Simulation summary

formula, space group, case, method, remark, result
amorphous In-Ga-Zn oxide (In:Ga:Zn = 4:1:1), -, "O atom (neighbours In at 2.17 Å (which has 6 O), In at 2.20 Å (6 O), In at 2.22 Å (5 O), In at 2.35 Å (6 O); 3.88 Å from the defect) at an O vacancy holding one H (charge +1; as H on metal; the missing O was bonded to 4 In; nearest metals In at 2.0 Å, In at 2.1 Å, In at 2.2 Å, In at 2.8 Å and In at 3.7 Å)", LAK ΔSCF on r²SCAN geometries, "not checked against measurements; a learned potential made the glass; without the cell's charged background, about 0.2 eV higher per unit of positive charge", O 1s binding energy relative to the average for oxygen in the defect-free film 0.03 eV
bare Mo(110), -, "reaction SiCl4 → SiCl3* + Cl* (dissociative adsorption), 1.12 nm² cell", r²SCAN+rVV10, not checked against measurements; other bonds change too, "overall reaction energy, from the separated reactants to the product -6.05 eV"
amorphous Si3N4 surface with 4.3 NH2 nm⁻² and 4.3 NH nm⁻², -, "reaction [C5H7O2]* + Mo(cht)(CO)3 → [C5H7O2]Mo(cht)(CO)2* + CO (Mo(cht)(CO)3 = tricarbonyl(cycloheptatriene)molybdenum) at a full inhibitor layer of acetylacetone (enol) (bound by Hacac + NH2* → C5H7O2* + NH3; 3.4 per nm²), 1.16 nm² supercell, gas pressure 10 Pa", transition-state theory on rev-vdW-DF2//r²SCAN+rVV10, not checked against measurements; an unconfirmed saddle; its edge-sharing tetrahedra may be unusually reactive; one patch of a glass that a learned potential made; the slab has a lower form; with estimated vibrations, "log10(r_net / s⁻¹) per site at 150 °C, competing reactions neglected -10.9; log10(r_net / s⁻¹) per site at 250 °C, competing reactions neglected -9.0; log10(r_net / s⁻¹) per site at 350 °C, competing reactions neglected -7.7"
P21/c monoclinic phase of ZrO2 with Sr dopants at 3.12% of cation sites and charge-neutralizing O vacancies at 1.56% of sites, -, "epitaxial constraint: polar phase (001), biaxial strain 0%, orientation of lowest energy for this phase, 1 SQS, Zr31SrO63", HSE06 on r²SCAN+rVV10 geometries, not checked against measurements, highest occupied state relative to that of the polar Pca2_1 film (anion alignment) -0.06 eV; ΔE_C relative to the polar Pca21 film (aligned at the anions) 0.11 eV
Ru monomer on a monolayer of Nb strained pseudomorphically to W(110), -, -, RPBE, not checked against measurements; the added element's arrangement is assumed, "ΔE_hop, easy direction 0.587 eV"
an isolated pair of neutral Be and Si atoms, -, "lowest electronic state found, positive if the Si end is positive", scalar-relativistic r²SCAN, -, electric dipole moment μ(r = 0.25 Å) -0.37 D; electric dipole moment μ(r = 0.3 Å) -0.35 D; electric dipole moment μ(r = 0.35 Å) -0.08 D; electric dipole moment μ(r = 0.4 Å) 0.16 D; electric dipole moment μ(r = 0.45 Å) 0.33 D; electric dipole moment μ(r = 0.5 Å) 0.43 D
(111)-oriented polar orthorhombic Hf0.5Zr0.5O2 (space group Pca2_1) between short-circuited (0001)-oriented ruthenium electrodes, -, "6 cation planes thick, ordered alloy, hcp Ru strained to fit the film, abrupt single-domain model, polarization counted from cubic fluorite, with 1/2 H added for each outermost cation at its top interface, at the top electrode", LDA on r²SCAN+rVV10 geometries, the same calculation in r2SCAN+rVV10 missed its lab check; includes any change in the interface's bonding, change in electron Schottky barrier height on polarization reversal (P away from minus toward the electrode) -0.05 eV
zinc-blende InP, F-43m, "C on P's site next to interstitial H, charge 0, C3v symmetry, atom: the defect's C, with 1 H and 3 In as neighbours", r2SCAN, -, "maximum eigenvalue of the atom's 3×3 on-site Hessian block (all other atoms frozen) 31.7 eV/Å²; middle eigenvalue of the on-site force-constant matrix with all other atoms held fixed 13.3 eV/Å²; on-site IFC (softest axis, other atoms fixed) 13.3 eV/Å²"